DFT results

- single V adatom on the Ru(101̄0) surface: GGA-PBEsol nearest-neighbour distance to Ru at the saddle point for the most facile hop 2.14 Å, height above the topmost atom of the clean surface at the saddle point of the lowest-barrier hop 1.31 Å, Bader charge at the saddle point for the most favorable hop 0.80 e, absolute value of the Hirshfeld-projected spin moment on the adatom, easiest-hop TS 0.00 μB